Simulation summary

According to PBEsol on HSE06 geometries, Sc_{Hf}-F_{O} in polar orthorhombic HfO2 (Pca21, no. 29) (charge -1, spin 1/2, on the O site with 3 Hf at a mean 2.10 Å, about C1 symmetry, nucleus: Hf with 7 O at 2.06 to 2.25 Å, 3.44 Å from the atom with the most spin) (remark: this charge is never the stable one; the electron may be partly the host's own) has a net spin on the atom (in its Voronoi cell) of 0.071 electrons. According to ωB97X-D3(BJ), gaseous W(CH3C(O)O)Cl5 has a dipole moment of 2.62 D. At the rev-vdW-DF2 on r2SCAN+rVV10 geometries level, the reaction Si-O + HF → Si-F + H-O of one molecule with one Si-O bond in non-crystalline La2Si2O7 (single site chosen for a low-energy product: bond length 1.64 Å, Si under attack bound to 4 O, departing O bound to 1 Si and 2 La with angles of 96° and 108° to that bond) (remark: barely checked against measurements; a learned potential made the glass; other bonds change too; probably about 0.2 eV too low, to judge by coupled cluster on molecules; the search is unsure in glasses with a metal; the highest of 2 saddles; a higher saddle may lie on the way) shows a transition-state energy (relative to the free gas and the empty glass) of 0.27 eV. At the HSE06 on r2SCAN geometries level, an O atom (bonded to 3 In at 2.04 to 2.14 Å) in amorphous In-Ga-Zn-O (In:Ga:Zn = 2:1:2) (defect-free quenched configuration #5) (remark: such values missed their lab check; a learned potential made the glass) shows a quadrupole coupling C_Q of ¹⁷O of 2.48 MHz.